Calculated properties

HSE06 predicts that In on Ge's site in free-standing monolayer GeS (puckered) (remark: such values missed their lab check) has a donor level (+/0) above Ev of 0.59 eV, a donor level (+/0) below Ec of 1.87 eV, a position of the +1/0 defect transition level relative to E_vac of -5.00 eV, an acceptor level (0/-) above Ev of 1.18 eV, an acceptor level (0/-) below Ec of 1.28 eV and a position of the 0/-1 defect transition level relative to E_vac of -4.41 eV. r2SCAN with HSE06 band edges predicts that a Cu-on-Si substitution in 4H-SiC (P6₃mc, hexagonal) (on the 2b site with 4 C neighbours at a mean 1.89 Å) (remark: less sure for a partly filled d or f shell; an unsure finite-size correction; the host's gap may be too narrow; this method missed its lab check) has a triple acceptor level (2-/3-) above Ev of 2.82 eV and a triple acceptor level (2-/3-) below Ec of 0.32 eV. HSE06 gives As on O's site in α-Al2O3 (R-3c) (in its lowest form at each charge) (remark: not checked against measurements) a donor level (+/0) above Ev of 3.84 eV, a pressure dependence of the (+1/0) level above EV, d(ET − EV)/dP of 1 meV/GPa and a d[EC − ε(+1/0)]/dP of 50 meV/GPa. DD-r2SCAN gives an Al-on-Hf substitution neighboring an O vacancy in monoclinic ordered Hf₀.₅Zr₀.₅O₂ (Pc, monoclinic) (an ordered alloy, in its lowest form at each charge) (remark: its two charges lie on unlike sites or axes; not checked against measurements) a donor level (+/0) above Ev of 4.42 eV, a pressure dependence of the (+1/0) level above EV, d(ET − EV)/dP of -42 meV/GPa and a d[EC − ε(+1/0)]/dP of 56 meV/GPa. HSE06 gives Ge on Ta's site in Ta3N5 (Cmcm) (on the 8f site with 6 N neighbours at a mean 2.09 Å) (remark: not checked against measurements) a triple donor level (3+/2+) above Ev of 0.89 eV and a triple donor level (3+/2+) below Ec of 1.38 eV. HISS gives a gallium–oxygen divacancy in monoclinic InGaZnO₄ (P2/m, monoclinic) (with its cations ordered, on the O site with 2 Ga + 2 Zn neighbours at a mean 1.99 Å, net spin 1 μB at charge +2 and 2 μB at charge +1, in a metastable form at charge +2) (remark: may be a broken-symmetry spin state; one charge is never the lowest (negative U); this method missed its lab check) a double donor level (2+/+) above Ev of 0.92 eV and a double donor level (2+/+) below Ec of 3.12 eV. r2SCAN+rVV10 with HSE06 band edges gives a Ru-on-Ge substitution in orthorhombic GeSe (remark: less sure for a partly filled d or f shell; a charge may not be stable) an acceptor level (0/-) above Ev of 0.89 eV, an acceptor level (0/-) below Ec of 0.46 eV, a double acceptor level (-/2-) above Ev of 1.01 eV and a double acceptor level (-/2-) below Ec of 0.35 eV. r2SCAN with HSE06 band edges gives P on O's site in cubic Y2O3 (Ia-3) (remark: the host's gap may be too narrow; this method missed its lab check) a transition level (+/-) above Ev of 3.41 eV and a transition level (+/-) below Ec of 2.24 eV. r2SCAN with HSE06 band edges + a polaron self-interaction correction predicts that a Si-on-Ti substitution in cubic SrTiO₃ (Pm3̄m, cubic) (remark: a charge may not be stable; the host's gap is unsure; the carriers probably lie mostly on the host's atoms) has a donor level (+/0) above Ev of 0.66 eV and a donor level (+/0) below Ec of 2.67 eV. DD-RSH-CAM gives interstitial Mg in Si2CN4 (Aea2) (remark: a lower state may be missing; the carriers may be the host's own; this method missed its lab check) a double donor level (2+/+) above Ev of 4.15 eV and a double donor level (2+/+) below Ec of 3.32 eV. rev-vdW-DF2 gives a vacancy on an inner site of N in free-standing monolayer WSi2N4 (remark: such values missed their lab check) a donor level (+/0) above Ev of 0.64 eV, a donor level (+/0) below Ec of 1.44 eV, a position of the +1/0 defect transition level relative to E_vac of -4.70 eV, an acceptor level (0/-) above Ev of 1.40 eV, an acceptor level (0/-) below Ec of 0.68 eV and a position of the 0/-1 defect transition level relative to E_vac of -3.94 eV. HSE06 gives a Ta-on-Al substitution in monoclinic ordered In₀.₁₂₅Al₀.₈₇₅N (Cm, monoclinic) (an ordered alloy, on the 4b site with 4 N neighbours at a mean 1.90 Å) (remark: spin-orbit coupling matters here, and is left out; less sure for a partly filled d or f shell; the host's gap may be too narrow) a double donor level (2+/+) above Ev of 3.15 eV, a double donor level (2+/+) below Ec of 1.40 eV, a donor level (+/0) above Ev of 3.86 eV and a donor level (+/0) below Ec of 0.69 eV.